Computed values

With TPSS, we obtain for a neutral P-on-Al antisite defect (PAl) (next to 4 P) in Al5NP4 (I-4) (30-atom supercell, referenced to the pure elements) (remark: doubtful: it includes the strain energy of another functional's geometry) a defect formation energy of 3.10 eV.
With r²SCAN, we obtain for a Zr atom occupying a La lattice site (ZrLa) (site 1 of 2) in Ca3La3Sn4 (Amm2) (1 in every 9 substituted) a density of states within about 0.4 eV of the Fermi level of 0.549 states/eV per atom.
Calculations on a Sc atom occupying a Ba lattice site (ScBa) (12-fold site) in Ba3SrNb2O9 (P-3m1) (1 in every 9 substituted) with HSE (remark: doubtful) yield a net spin moment of the cell of 0.500 μB and a largest spin moment on one atom of 0.063 μB.
Calculations on CoC4N2H4Cl2 (Cmmm) with PBEsol+SOC yield a largest spin moment on one atom of 2.473 μB.